Calculated properties

Formula; Space group; Case; Theory; Remark; Vacuum work function [eV]
(10-10)-oriented trigonal Zr2N surface; P-3m1; 8.5 Å film; PBEsol; -; 3.19
(10-10)-oriented hexagonal Sn3Pd2RuMg3 surface; P-62m; 6.6 Å film; HISS; -; 4.30
WAlO4; Cmmm; (100) surface, 12.7 Å film; PBEsol; -; 7.18
(100)-oriented tetragonal NiRhLaSi2 surface; P4/nmm; 8.2 Å film; vdW-DF-cx; -; 4.07
(101)-oriented tetragonal Al5Pt4Rh surface; P4/m; 5.6 Å film; HISS; -; 4.55
(10-10)-oriented trigonal Mo3V2Nb4 surface; P-3m1; 15.5 Å film; HSE06; -; 3.88
(100)-oriented tetragonal GaBa surface; I4/mmm; 11.0 Å film; HSE06; -; 3.09
(010)-oriented monoclinic Al5Cu2AgCo2 surface; Cm; 8.0 Å film; optB88-vdW; -; 4.50
(001)-oriented tetragonal CaBa8 surface; I4/mmm; 9.4 Å film; r2SCAN+SOC; -; 2.29
(111)-oriented L12 PdCo3 surface; -; 6.2 Å film; v2-sregTM; -; 5.04
(001)-oriented cubic AlAu4 surface; P2_13; 3.5 Å film; HSE06; doubtful; 4.77
(10-10)-oriented trigonal Cu5Ni surface; P-3m1; 4.3 Å film; PBEsol; -; 4.77
(100)-oriented tetragonal AlGaZn2Ca surface; I-4m2; 10.1 Å film; EV93; -; 3.48
(100)-oriented orthorhombic Ag2Mg5Ca surface; Immm; 9.0 Å film; r2SCAN; -; 3.22
(110)-oriented monoclinic SnPd2Pt2 surface; C2/m; 10.2 Å film; r2SCAN; -; 4.84
(010)-oriented orthorhombic Pd11V surface; Cmmm; 5.8 Å film; r2SCAN+SOC; -; 4.90